Compound  Symmetry  Case  Method  Remark  Result
NaAgO2  C2/m  (100) surface, 11.2 Å film  PBEsol  -  mean distance to the nearest neighbour 2.093 Å; distance between the film's outermost nuclei 8.982 Å; shortest distance between two atoms 1.996 Å
HfSnO4  P21/c  (010) surface, 4.8 Å film  PBEsol  -  mean distance to the nearest neighbour 1.976 Å; distance between the film's outermost nuclei 4.434 Å; shortest distance between two atoms 1.951 Å
SrCd₂As₂(10-11) slab  P-3m1  10.2 Å thick layer  PBEsol  -  mean distance to the nearest neighbour 2.752 Å; distance between the film's outermost nuclei 7.851 Å; shortest distance between two atoms 2.629 Å
ZrO₂(100) slab  Pca2₁  10.5 Å thick layer  PBEsol  doubtful: the cells may differ in a second way, such as a distortion that only some of them made, so their differences needn't come from the stated change  mean distance to the nearest neighbour 2.022 Å; shortest distance between two atoms 2.011 Å
IrCu5  C2/m  (100) surface, 18.8 Å film  PBEsol  -  mean distance to the nearest neighbour 2.519 Å; distance between the film's outermost nuclei 16.72 Å; shortest distance between two atoms 2.494 Å
SiGe₃H  -  nanosheet, Cl substitution at the outermost H sites  PBEsol  -  mean distance to the nearest neighbour 2.308 Å; height between the outermost atoms 14.85 Å; distance from a replaced site to the nearest atom of the rest of the film 2.162 Å
1T-TaS₂  -  nanosheet, 3-layer stack  PBE+D3(BJ)  -  mean distance to the nearest neighbour 2.467 Å; height between the outermost atoms 14.66 Å; mean spacing of the layers 5.783 Å
RuZr  -  film with its surfaces parallel to the (110) planes, ~11 Å thick, outermost Ru replaced by Co  PBEsol  -  mean distance to the nearest neighbour 2.677 Å; height between the outermost atoms 9.114 Å; distance from a replaced site to the nearest atom of the rest of the film 2.529 Å
Al₂S₃(0001) slab  R-3c  8.2 Å thick layer  PBEsol  -  mean distance to the nearest neighbour 2.363 Å; distance between the film's outermost nuclei 5.551 Å; shortest distance between two atoms 2.305 Å
AlB2N2P  Imm2  (100) surface, 3.8 Å film  PBEsol  -  mean distance to the nearest neighbour 1.528 Å; distance between the film's outermost nuclei 3.650 Å; shortest distance between two atoms 1.316 Å
AuInSn(11-20) slab  R-3m  7.0 Å thick layer  PBEsol  -  mean distance to the nearest neighbour 2.806 Å; distance between the film's outermost nuclei 4.918 Å; shortest distance between two atoms 2.758 Å
Ti5CN4  Immm  (010) surface, 6.4 Å film  PBE  -  mean distance to the nearest neighbour 2.069 Å; distance between the film's outermost nuclei 4.397 Å; shortest distance between two atoms 1.991 Å
CdSiSeTe₂  R3m  nanosheet, 2-layer stack  rev-vdW-DF2  -  mean distance to the nearest neighbour 2.782 Å; height between the outermost atoms 17.14 Å; mean spacing of the layers 10.27 Å
TiIrO4  P21/c  (010) surface, 4.6 Å film  PBEsol  -  mean distance to the nearest neighbour 1.844 Å; distance between the film's outermost nuclei 4.346 Å; shortest distance between two atoms 1.804 Å
TiCoSi(010) slab  Pnma  7.3 Å thick layer  PBEsol  -  mean distance to the nearest neighbour 2.321 Å; distance between the film's outermost nuclei 5.935 Å; shortest distance between two atoms 2.236 Å
TaSnSe₄  P2/m  nanosheet, 1 monolayer  PBE+D3(BJ)  -  mean distance to the nearest neighbour 2.626 Å; height between the outermost atoms 3.153 Å; lattice constant a 3.628 Å; lattice constant b 6.761 Å
LiMg2Pt  Fm-3m  (110) surface, 4.5 Å film  PBEsol  -  mean distance to the nearest neighbour 2.651 Å; distance between the film's outermost nuclei 2.476 Å; shortest distance between two atoms 2.602 Å
HfSi(10-10) slab  P6₃/mmc  6.4 Å thick layer  PBEsol  -  mean distance to the nearest neighbour 2.643 Å; distance between the film's outermost nuclei 5.047 Å; shortest distance between two atoms 2.640 Å
AuGa  -  (001) film, about 13 Å thick, with Zn for the outermost Ga  PBE  -  mean distance to the nearest neighbour 2.623 Å; height between the outermost atoms 11.17 Å; distance from a replaced site to the nearest atom of the rest of the film 2.590 Å
ordered Ta₀.₅Nb₀.₅S₂  P2/m  nanosheet, 2-layer stack  PBE+D3(BJ)  -  mean distance to the nearest neighbour 2.466 Å; height between the outermost atoms 8.887 Å; mean spacing of the layers 5.787 Å
ordered Ga₀.₅Al₀.₅N(11-20) slab  R3m  6.3 Å thick layer  r²SCAN  -  mean distance to the nearest neighbour 1.838 Å; distance between the film's outermost nuclei 4.813 Å; shortest distance between two atoms 1.786 Å
ordered InP₀.₅As₀.₅(11-20) slab  R-3m  9.8 Å thick layer  PBEsol  -  mean distance to the nearest neighbour 2.687 Å; distance between the film's outermost nuclei 7.718 Å; shortest distance between two atoms 2.622 Å
PbGe(110) slab  F-43m  6.8 Å thick layer  PBE  -  mean distance to the nearest neighbour 2.800 Å; distance between the film's outermost nuclei 5.305 Å; shortest distance between two atoms 2.791 Å
Cr  -  (111) film, about 7 Å thick, with Mn for the outermost Cr  PBEsol  doubtful  mean distance to the nearest neighbour 2.386 Å; height between the outermost atoms 6.389 Å; distance from a replaced site to the nearest atom of the rest of the film 2.376 Å